[r2SCAN] Mg7Rh2In2 in Immm: n(Rh 4d) per atom summed over filled states = 8.9, centre of gravity of the occupied Rh 4d states with respect to the Fermi energy = -2.25 eV, n(In 5s) per atom summed over filled states = 1.5, centre of gravity of the occupied In 5s states with respect to the Fermi energy = -5.78 eV, n(In 5p) per atom summed over filled states = 3.1, centre of gravity of the occupied In 5p states with respect to the Fermi energy = -2.55 eV
[r2SCAN+rVV10] IrBi4 intermetallic in I41/a: R(450 nm) = 56 %, R(550 nm) = 53 %, R(633 nm) = 56 %, R(650 nm) = 56 %